Computed values

Task: estimate the r²SCAN on HSE06 geometries result for the (C_Al–Y_Al) defect complex in alpha-aluminum(III) oxide (charge +2, spin 1/2, about C1 symmetry, nucleus: Al with 5 O at 1.80 to 1.95 Å, 1.85 Å from the atom with the most spin) (remark: the isotropic part lacks core polarization).
Answer: isotropic ²⁷Al HFCC -15.7 MHz and axial part b of the aluminum-27 hyperfine interaction (A∥ = A_iso + 2b) 0.70 MHz

Q: What does DD-PBE0 on HSE06 geometries give for a Pt_Al center in aluminium nitride (charge -1, spin 1, about Cs symmetry, nucleus: Al with 4 N at 1.85 to 1.90 Å, 3.1 Å from the atom with the most spin, mean of 2 alike) (remark: the isotropic part lacks core polarization)?
A: The isotropic ²⁷Al HFCC is -4.50 MHz and the axial part b of the aluminum-27 hyperfine interaction (A∥ = A_iso + 2b) is -0.35 MHz.